According to r2SCAN, Zn2SiO4-III in Pnma (+1% biaxial strain in the (010) plane, other dimensions held) has an energy relative to the unstrained structure of 1.490 meV atom⁻¹ and a mean biaxial stress (tension positive) of 1.917 GPa.
At the PBEsol level, KZn4P2As in P4/mmm (remark: without LO-TO splitting) shows a highest Γ-point phonon frequency of 311 cm-1.
At the PBEsol level, CeAu2Mg in Fm-3m shows a ΔH_f of -0.62 eV per atom.
At the r2SCAN level, KCdYF6 in P312 shows an effective mass of electrons of 0.65 m₀.
At the DD-r2SCANH level, SO2 in P21 (pressure: 3 GPa) shows a calculated band gap of 5.77 eV.
At the HSE06 level, AuAsS in Pnma shows a density of states within about 0.4 eV of the Fermi energy of 0.112 states/eV per atom.
At the PBEsol level, LuCo2Ge2 in I4/mmm (+3% [001] uniaxial strain, lateral dimensions fixed) shows a density of states within about 0.2 eV of the Fermi energy of 0.538 states/eV per atom, an energy relative to the unstrained structure of 8.963 meV atom⁻¹ and a uniaxial tensile stress (negative in compression) of 6.466 GPa.
According to PBEsol, Ge5Sn in P-3m1 has a calculated band gap of 0.00 eV.
According to HSE06, TaMoInC in P-3m1 has an atomic volume of 14.9 Å³/atom.
At the r2SCAN level, ordered PbS0.25Se0.5Te0.25 in R3m shows an atomic volume of 30.0 Å³/atom.
At the B1WC level, BeZn4S5 in I-4m2 shows a calculated lowest direct bandgap of 3.595 eV.
At the SCAN level, Co2GaGe2 in P-3m1 shows a ΔH_f of -0.18 eV per atom.
At the rev-vdW-DF2 level, FePd2Cu in P4/mmm (-1.5% [001] uniaxial strain) shows a density of states within about 0.2 eV of the Fermi energy of 0.708 states/eV per atom, a mean Fermi velocity ⟨v_F⟩ of 4.214 10⁵ m/s, a spin polarisation near the Fermi level of -56.87 %, a largest single-site spin moment (m_max) of 2.966 μ_B, an energy relative to the unstrained structure of 0.677 meV atom⁻¹ and a uniaxial tensile stress (negative in compression) of -0.941 GPa.
According to LDA, KNa2P in Fm-3m has an elastic tensor component C44 of 20.98 GPa, a ν (Hill average) of 0.243, an isotropic aggregate V_P of 4.882 km s⁻¹, a transverse acoustic velocity v_T in polycrystalline form of 2.846 km s⁻¹ and an elastic Debye temperature θ_D of 337.3 K.
According to PBEsol, NaIBr2 in P63/mmc has an elastic tensor component C44 of -0.28 GPa.
According to PBEsol+DMFT, WAgPtNi in I-4m2 has a largest local d moment surviving at long times in the paramagnet of 0.068 μ_B, a largest instantaneous d-shell magnetic moment of 1.034 μ_B and a quasiparticle mass enhancement 1/Z of 1.101.